Computed values

| Crystal | Space group | System | Method | Result |
|---|---|---|---|---|
| molybdenite (MoS2) | P6_3/mmc | Pd_i | the study of a defect in HSE06 (with r2SCAN+rVV10's lattice and size correction) | depth of the defect donor level from the conduction band edge (HSE06 hybrid functional) 1.42 eV; HSE06 trap depth of the deepest defect level, relative to the nearest band edge 0.04 eV |
| tetragonal Al2Co3Si | P4/mmm | compare: elements | RPBE | volume V from the Hammer–Hansen–Nørskov functional (RPBE) 11.58 A^3/atom; ΔE_f (RPBE) -0.535 eV/atom; highest RPBE on-site magnetic moment 0.57 μ_B |